{"compound": "ZnPS3", "space_group": "R-3", "system": "sheet, 1 layer", "method": "BEEF-vdW", "formation energy [eV/atom]": -0.43}
{"compound": "Sc2ZnN", "space_group": "Cmcm", "method": "MACE-MPA-0 (machine-learned potential)", "formation energy [eV/atom]": -1.14}
{"compound": "CoPd2Al3", "space_group": "P4/mmm", "method": "PBEsol", "formation energy [eV/atom]": -0.78}
{"compound": "Y3PSe2", "space_group": "P-3m1", "method": "PBEsol", "formation energy [eV/atom]": -1.87}
{"compound": "Cd3Zn2Se2Te3", "space_group": "Imm2", "method": "r2SCAN+rVV10", "formation energy [eV/atom]": -0.59}
{"compound": "Cs2K2Mg4Sb3As", "space_group": "I4mm", "method": "PET-MAD-S 1.6 (machine-learned potential)", "formation energy [eV/atom]": -0.76}
{"compound": "CaMnIrO4", "space_group": "P2/m", "method": "r²SCAN", "formation energy [eV/atom]": -1.88}
{"compound": "MgTbNi", "space_group": "Cmcm", "method": "PBEsol", "formation energy [eV/atom]": -0.30}